Calculated properties

r2SCAN meta-GGA predicts that Hf vacancy in HfO2 (Pca21) (remark: v_Hf can rearrange into a lower defect) has a metastable trap level E_t − E_v (−2/−3) of 1.12 eV.

PBE0 predicts that a Cl_O-F_O pair in m-zirconium oxide has a metastable trap level E_t − E_v (0/−1) of 5.58 eV and a metastable trap level E_t − E_v (−1/−2) of 5.54 eV.